{"compound": "tetragonal YMn2Si2(100) surface", "space_group": "I4/mmm, tetragonal", "system": "3.8 Å slab", "method": "vdW-DF-C09", "density of states N(E) averaged over approximately EF ± 0.2 eV [states/eV per atom]": 0.841, "largest local spin magnetic moment μ_spin [Bohr magnetons]": 2.743}
{"compound": "orthorhombic SnO", "space_group": "P212121, orthorhombic", "method": "HSE06", "calculated widest DOS gap near the Fermi level EF [eV]": 1.018, "calculated HOMO-LUMO energy gap ΔEHL [eV]": 1.018, "observed": "SnO (P4/nmm): band gap 0.7 eV (indirect, optical absorption)"}